First-principles data

With the mean of r2SCAN and BEEF-vdW, we obtain for O₂ on O-covered Os(0001) (θ_O = 1/4 ML) an E_act (O₂ diss.) of 0.00 eV, a reaction energy for dissociative O₂ adsorption of -4.02 eV and a work function prior to adsorption of O₂ of 5.46 eV.
Calculations on O₂ on the bare Pt(111) surface with BEEF-vdW (VASP) yield an E_act (O₂ diss.) of 0.00 eV, a reaction energy for dissociative O₂ adsorption of -1.78 eV and a work function prior to adsorption of O₂ of 5.91 eV.
Calculations on O2 on a monolayer of Pt on Ir(111), with oxygen at 3/8 ML, beside the pair with the mean of r2SCAN and BEEF-vdW yield an E_act (O₂ diss.) of 1.08 eV, a reaction energy for dissociative O₂ adsorption of 0.90 eV and a work function prior to adsorption of O₂ of 6.23 eV.
Calculations on O₂ on O-precovered Mo(110) (θ_O = 3/8 ML, O adjacent to the pair) with r2SCAN (our DFT code, free layers: 2, k points: 12, layers: 4) yield an E_act (O₂ diss.) of 0.00 eV, a reaction energy for dissociative O₂ adsorption of -7.58 eV and a work function prior to adsorption of O₂ of 4.91 eV.
With the mean of r2SCAN and BEEF-vdW, we obtain for O₂ on the bare Rh(111) surface an E_act (O₂ diss.) of 0.00 eV and a reaction energy for dissociative O₂ adsorption of -3.86 eV.
Calculations on O₂ on Ru_ML/Tc(0001) (θ_O = 3/4 ML) with the mean of r2SCAN and BEEF-vdW yield an E_act (O₂ diss.) of 0.32 eV, a reaction energy for dissociative O₂ adsorption of -3.43 eV and a work function prior to adsorption of O₂ of 6.42 eV.
With BEEF-vdW (VASP), we obtain for O₂ on Rh_ML/Ru(0001) (θ_O = 3/4 ML) an E_act (O₂ diss.) of 1.35 eV, a reaction energy for dissociative O₂ adsorption of -0.24 eV and a work function prior to adsorption of O₂ of 6.65 eV.
With the mean of r2SCAN and BEEF-vdW, we obtain for O2 on Ta(110), with oxygen at 3/4 ML an E_act (O₂ diss.) of 0.00 eV, a reaction energy for dissociative O₂ adsorption of -7.65 eV and a work function prior to adsorption of O₂ of 5.41 eV.
With r2SCAN (VASP), we obtain for O₂ on O-covered Pd(111) (θ_O = 1/2 ML) an E_act (O₂ diss.) of 1.75 eV, a reaction energy for dissociative O₂ adsorption of 0.41 eV and a work function prior to adsorption of O₂ of 6.28 eV.
Calculations on O₂ on 1 ML Pd/Pt(111) with 3/8 ML coadsorbed oxygen (distant from the pair) with r2SCAN (our DFT code, free layers: 2, k points: 12, layers: 4) yield an E_act (O₂ diss.) of 0.45 eV, a reaction energy for dissociative O₂ adsorption of -0.79 eV and a work function prior to adsorption of O₂ of 6.06 eV.
With HSE06 (VASP), we obtain for O₂ on the bare Ir(111) surface an E_act (O₂ diss.) of 0.05 eV, a reaction energy for dissociative O₂ adsorption of -3.07 eV and a work function prior to adsorption of O₂ of 5.43 eV.
Calculations on the O₂/Ru(0001) system at 3/4 ML O precoverage and +2% applied strain with r2SCAN (our DFT code, free layers: 2, k points: 12, layers: 4, vacuum ang: 18) yield an E_act (O₂ diss.) of 0.03 eV, a reaction energy for dissociative O₂ adsorption of -3.67 eV and a work function prior to adsorption of O₂ of 6.40 eV.
With BEEF-vdW (VASP), we obtain for O₂ on O-covered Zr(0001) (θ_O = 1/2 ML) an E_act (O₂ diss.) of 0.00 eV, a reaction energy for dissociative O₂ adsorption of -10.46 eV and a work function prior to adsorption of O₂ of 4.38 eV.
With BEEF-vdW (VASP, free layers: 2, k points: 12, layers: 4), we obtain for O₂ on O-covered Ti(0001) (θ_O = 1/4 ML) an E_act (O₂ diss.) of 0.00 eV, a reaction energy for dissociative O₂ adsorption of -10.68 eV and a work function prior to adsorption of O₂ of 4.47 eV.